Simulation summary

Compound & Space group & Case & Functional & Remark & Result \\
\hline
Al substituting for Si near the SiO$_{2}$/Al$_{0.25}$Ga$_{0.75}$N interfaces on both polar faces & - & 5.9 Å into the a-SiO$_{2}$ layer from interface 1 with the (0001) metal face of Al$_{0.25}$Ga$_{0.75}$N, bonded to 4 O & r²SCAN & one site in one model; the same calculation in HSE06 missed its lab check & 0/-1 trap level above the Al$_{0.25}$Ga$_{0.75}$N valence band edge 0.27 eV \\
2H-AlN & - & $\mathrm{Ca_{Al}}$-$\mathrm{Zr_{Al}}$, charge +1, spin 1/2, about C1 symmetry, nucleus: Zr with 4 N at 1.99 to 2.07 Å, part of the defect, 4.73 Å from the atom with the most spin & DD-PBE0 on HSE06 geometries & the isotropic part lacks core polarization & anisotropic component (A∥ − A$_{iso}$)/2 of the ⁹¹Zr hyperfine tensor -0.06 MHz \\
HfO$_{2}$/SiO$_{2}$ on a (001)-oriented silicon substrate & - & O atom (bonded to 3 Hf at 1.96 to 2.07 Å; 1.5 Å from the defect's centre; 2.2 Å into the amorphous HfO2 from the SiO2/HfO2 interface nearest the channel's upper face) at an O vacancy (charge +2; 1.6 Å into the amorphous HfO2 from the SiO2/HfO2 interface nearest the channel's upper face) in a stack & HSE06 & one small model of the interface; includes a wider rearrangement of the stack; atoms move off their sites; the defect has rebonded away from its first site & ground-state intrinsic atomic orbital (IAO) charge on the oxygen atom -0.68 e \\
hydroxyl-terminated α-Al$_{2}$O$_{3}$(0001) at a bridging OH coverage of 15.3 nm⁻² & - & N atom (in a molecule with no bond to the surface; bonded to 2 C and Si; accepting an H bond from O) of intact adsorbed trimethyl(pyrrolidino)silane, at a coverage of 0.73/nm² & r2SCAN+rVV10 & - & distance from N to its nearest bonded C neighbour 1.48 Å; distance from N to its farthest bonded C neighbor 1.49 Å; bond distance R(N–Si) 1.75 Å; H···acceptor distance of the hydrogen bond accepted from O 2.07 Å; z coordinate relative to the highest non-hydrogen atom of the slab without adsorbate 2.9 Å \\
clean Ge(111) 2×2 surface with Ge adatoms & - & neutral Se atom on Ge's site, slab model with a 1.66 nm² lateral cell & r2SCAN+rVV10 & this method missed its lab check; includes a rearrangement of the surface & E$_{seg}$, 6th atomic layer → surface-layer site below an adatom, negative if favorable -1.82 eV \\
amorphous LaAlO3 & - & one He atom & transition-state theory on rev-vdW-DF2 on r2SCAN+rVV10 geometries & not checked against measurements; a learned potential made the glass; uncertain by an order of magnitude or more; a real film may be far more permeable; in some cells the top is approximate, as no saddle converged & common logarithm of the infinite-dilution permeability in mol m⁻¹ s⁻¹ Pa⁻¹ at T = 25 °C (median of 5 supercells) -34.5; common logarithm of the infinite-dilution permeability in mol m⁻¹ s⁻¹ Pa⁻¹ at T = 200 °C (median of 5 supercells) -26.7; common logarithm of the infinite-dilution permeability in mol m⁻¹ s⁻¹ Pa⁻¹ at T = 400 °C (median of 5 supercells) -22.7 \\
alpha-quartz O$_{2}$Si & - & $\mathrm{Mg_{Si}}$-$\mathrm{Mg_{Si}}$, charge -1, spin 1/2, about C1 symmetry, nucleus: Si with 4 O at 1.60 to 1.70 Å, 2.63 Å from the atom with the most spin & HSE06 & the isotropic part lacks core polarization & ²⁹Si isotropic hf coupling (A$_{xx}$ + A$_{yy}$ + A$_{zz}$)/3 9.38 MHz; anisotropic ²⁹Si hyperfine constant b (A∥ = a + 2b) -0.72 MHz \\
the gas-phase dissociative electron attachment e⁻ + SiBr(OMe)3 → Si(OMe)3 + Br⁻ & - & - & CCSD(T)//ωB97X-D3(BJ) & not checked against measurements & thermochemical threshold at 0 K 1.16 eV \\
C & Fd-3m & Al on C's site next to N on C's site, charge -1, Cs symmetry, atom: the defect's N, with 2 C and 1 Al as neighbours & PBEsol at r2SCAN's lattice & - & highest single-atom vibrational wavenumber with all other atoms frozen 1022 cm⁻¹ \\
wurtzite GaN & P63mc & Fe on Ga's site next to S on N's site, charge +1, spin 5/2, about C3v symmetry, nucleus: Ga with 4 N at 1.93 to 1.96 Å, 2.92 Å from the atom with the most spin, mean of 3 alike & HSE06 & - & site spin magnetisation (Voronoi-cell integration) 0.006 electrons; s-orbital spin population in the atom's PAW sphere 0.002 electrons; spin-up minus spin-down p occupation in the atom's PAW sphere 0.003 electrons; N$_{d}$↑ − N$_{d}$↓ in the atom's PAW sphere 0.004 electrons \\
a Si dangling bond (backed by two N and one O) with As in place of the Si near the interface of Si4O5N2 on Si(001) & - & 1.9 Å into the amorphous Si4O5N2 from interface 1 & HSE06 & one site in one model; one charge is only metastable; this method missed its lab check & (0/-1) charge transition level above the Si VBM 2.15 eV \\
perovskite CaTiO$_{3}$ with Ca partly replaced by 1 Bi and 1 K in 8 formula units & - & min-energy config. found, stress = 0, SG Pm, axes a$_{pc}$ ≤ b$_{pc}$ ≤ c$_{pc}$ & PBEsol & the same calculation in PBEsol on the r2SCAN+rVV10 structure missed its lab check; functionals give different space groups & ε$_{∞}$ along a 6.17; relative permittivity at optical frequencies for E ∥ b 5.94; ε^∞_cc 5.61 \\
Y at the Σ5 (001) twist grain boundary in bcc Mo & - & one solute atom per 0.99 nm² & PBEsol & the same calculation in r2SCAN missed its lab check & solute segregation energy to the lowest-energy site from a substitutional site in bulk Mo (negative if bound) -1.08 eV \\
Nb & Im$\bar{3}$m, cubic & freestanding 1.82 nm thick membrane with (111) surface orientation, made, 19 atomic layers thick, [10$\bar{1}$] transport direction, T = 300 K & r²SCAN & not checked against measurements; magnetic here, unlike the bulk, perhaps spuriously; functionals differ widely on its moments & ballistic conductance per unit width 14.0 G₀/nm; ballistic Landauer conductance per cross-sectional area G/A 0.595 ×10¹⁵ S/m²; area-normalized ballistic conductance relative to bulk 0.322; CRTA conductivity divided by the bulk value at identical τ 0.150; relative contribution of the majority spin channel to the total ballistic conductance 51 % \\
the reaction Rh(acac)(cod)* → Rh(acac)* + cod* on Rh(211) & - & acac: acetylacetonate, cod: 1,5-cyclooctadiene & harmonic transition-state theory on rev-vdW-DF2 & this method missed its lab check on barriers; the barrier may be too low, as DFT didn't follow the whole path; the barrier may be far too high, as the path may not begin at the reactant's lowest pose; DFT didn't follow the whole path & log₁₀ of the forward rate constant k$_{f}$ (s⁻¹) at 200 °C 7.3; log₁₀ of the forward rate constant k$_{f}$ (s⁻¹) at 300 °C 8.4; log₁₀ of the forward rate constant k$_{f}$ (s⁻¹) at 400 °C 9.2; common logarithm of the rate constant of the back reaction in s⁻¹ per site, at 300 °C and unit coverages 2.9 \\
V_O with 2 N substituting for 2 adjacent O, near the amorphous HfO$_{2}$/amorphous In$_{3}$GaZn$_{2}$O$_{8}$ interface & - & at a depth of 0.5 Å in amorphous In$_{3}$GaZn$_{2}$O$_{8}$ from interface 1 & HISS & one site in one model; one charge is only metastable; the glass itself may hold the carrier; involves a charge at which two N have bonded as N2 or its anion; the defect moves or rebonds away from this site; a nearby site is lower; a lower state of another sort isn't counted; the same calculation in HSE06 missed its lab check & thermodynamic transition level ε(+5/+4) relative to the valence band maximum of amorphous In$_{3}$GaZn$_{2}$O$_{8}$ 3.80 eV \\
Ir(CO)$_{2}$* dissociation into Ir(CO)* and CO* on Ir(100) & - & - & r2SCAN+rVV10//rev-vdW-DF2 & this method puts whole depositions too far uphill & ΔE$_{rxn}$ (species adsorbed separately) -0.24 eV \\
substitutional N on an O site with added H near the amorphous Al$_{2}$O$_{3}$/amorphous InGaZnO$_{4}$ interface & - & at a depth of 6.5 Å in amorphous InGaZnO$_{4}$ from interface 1 & HISS & one site in one model; a metastable level in HSE06; the glass itself may hold the carrier; the passivant doesn't stay bonded at the defect; includes a wider rearrangement of the stack; the same calculation in HSE06 missed its lab check & thermodynamic transition level ε(+3/+2) relative to the valence band maximum of amorphous InGaZnO$_{4}$ 3.05 eV; thermodynamic transition level ε(+2/+1) relative to the valence band maximum of amorphous InGaZnO$_{4}$ 3.28 eV \\
reaction Ti(N(CH3)2)2(NH3)(Cp)* → Ti(HN(CH3)2)(N(CH3)2)(NH2)(Cp)* on N/Ti-terminated TiN(100) & - & - & r2SCAN+rVV10//rev-vdW-DF2 & this method puts whole depositions too far uphill & ΔE$_{rxn}$ (species adsorbed separately) -0.19 eV \\
clean hexagonal La$_{2}$O$_{3}$(0001) slab & - & ordered monolayer of the sulfonic acid C18H38O3S (R-SO3H → RSO3* + H*, R = octadecyl, H* on a surface anion), areal density 3.74 nm⁻², 2-molecule supercell & r2SCAN+rVV10 on rev-vdW-DF2 geometries & this kind of calculation missed its lab check; such changes were mostly too negative; includes a rearrangement of the surface & surface-dipole contribution to the work function change on coating (vacuum-level step, no band bending) -0.20 eV \\
Zn(C$_{2}$H$_{5}$)$_{2}$ on C$_{2}$H$_{5}$-precovered Ru(0001) (4.9 C$_{2}$H$_{5}$/nm²) & - & slab area 1.02 × 10⁻¹⁴ cm² per cell & rev-vdW-DF2 & this method missed its lab check on clean surfaces; an adsorbed state may be short-lived; the layer has a lower arrangement that the search missed; the search may have missed a lower arrangement of the layer & adsorption energy E$_{ads}$ (negative = bound) -1.00 eV \\
bare (110) surface of GaP & - & etch step *PH2 + *PH → *P + PH3(g) (PH3 forming from PH2 and a neighbouring PH; once the site has reacted with 3 HBr), simulation box with 1.25 nm² in-plane area & r2SCAN+rVV10 & not checked against measurements; other bonds change too; the initial surface may have a lower form & reaction energy (to the separated products, at the best site found) 0.81 eV \\
amorphous InGaZnO_x (In/Ga/Zn molar ratio 1/3/2) & - & Ga atom (bonded to 4 O; 3.53 Å from the defect) at an O vacancy with one H 2.2 Å away (charge -1; as H on metal; the missing O was bonded to 3 Ga; the metals nearest to the vacant site are Ga at 1.6 Å, Ga at 1.6 Å, Ga at 2.5 Å, Ga at 3.2 Å and Ga at 3.3 Å) & HSE06 on r2SCAN geometries & such values missed their lab check; a learned potential made the glass; metals trap two of the electrons, and in HSE06 such forms are almost never as stable as charge +1 & ⁷¹Ga QCC (C_Q) 17.9 MHz \\
AlInP$_{2}$ & P$\bar{4}$m2, tetragonal & $\mathrm{Hf_{Al}}$ defect & HSE06 & a further charge may be stable; this method missed its lab check & highest stable defect charge state 1 e; lowest stable charge state 0.00 e \\